DFT results

Ta (space group Im-3m), interstitial N, most stable site, N next to 6 Ta by r2SCAN meta-GGA => lowest of the three local vibrational mode energies of N (host atoms fixed) 57 meV, second-lowest of the three local vibrational mode energies of N (host atoms fixed) 57 meV, ħω_max of the three N modes (fixed host) 94 meV
PtAl2 (platinum dialuminide) (space group Fm-3m, No. 225), point defect N_{i}, another low-energy site, N next to 4 Al, host Pt displaced off lattice sites, 0.94 Å from the nearest ideal Pt site by r2SCAN meta-GGA => lowest of the three local vibrational mode energies of N (host atoms fixed) 55 meV, second-lowest of the three local vibrational mode energies of N (host atoms fixed) 55 meV, ħω_max of the three N modes (fixed host) 61 meV